Simulation summary

We ran rev-vdW-DF2//r2SCAN+rVV10 on the reaction Ge2H6(g) → Ge2H5* + H* (dissociative adsorption) at the two atoms of the upper terrace's last dimer (bare Si and bare Si) on otherwise H-covered Si(001)-2×1 with rebonded SB steps (4.73 nm² cell) (remark: not checked against measurements) and found that its adsorption energy before reaction (negative if bound) is -0.39 eV and its reaction energy (from the separated reactants to the product) is -2.39 eV.